1. Ruddlesden-Popper Ba2SnO4, bands: hse06, direction: fastest, kelvin: 213, field: 300, length: 50: ensemble Monte Carlo (on r2SCAN's valleys corrected by HSE06) peak drift velocity vp of electrons at 213 K 1.82 10⁷ cm/s, E-field to attain 90% of max. electron velocity (213 K) 400 kV/cm, 213 K electron velocity roll-off from the peak field Ep to 2E_p 18 %, drift velocity of electrons at 213 K in an electric field of 300 kV/cm 1.44 10⁷ cm/s, ensemble-averaged electron energy at a field of 300 kV/cm and a lattice temperature of 213 K 0.080 eV, mean electron velocity over the first 50 nm of travel (E = 300 kV/cm, T = 213 K) 1.41 10⁷ cm/s